Calculated properties

We ran PET-OMat-S (machine-learned potential) on Al6CoSr [P4/mmm] and found that its C44 is 50.52 GPa, its Poisson's ratio (Hill) is 0.226, its longitudinal sound velocity vl (polycrystalline) is 6.162 km/s, its polycrystalline transverse sound velocity is 3.667 km/s and its elastic Debye temperature θD is 451.6 K.
We ran PET-OMAD-S (machine-learned potential) on AgCuGeHgSe4 [I-4] and found that its C44 is 24.76 GPa, its Poisson's ratio (Hill) is 0.368, its longitudinal sound velocity vl (polycrystalline) is 3.523 km/s, its polycrystalline transverse sound velocity is 1.611 km/s and its elastic Debye temperature θD is 186.9 K.